When the (10-1) facet of PSe₂ (space group P2₁) is calculated with r²SCAN+rVV10, the ionization potential is 5.53 eV.
We ran r²SCAN on the (100) facet of normal spinel MgAl₂O₄ and found that its ionization potential is 6.53 eV.